At the r2SCAN+rVV10 level, a surface In atom (bonded to 3 P, and to O of the adsorbate; 2.6 Å below the adsorbate-free surface's top heavy atom) beside reacted RuO4 (split into O3Ru (on In and P) and O (on In and P)) on bare InP(110) (coverage 0.68 per nm²) (remark: other products may be lower) shows a shortest bond length In-P of 2.49 Å, a longest bond length In-P of 2.52 Å and a bond length In-O (to the adsorbate) of 2.22 Å.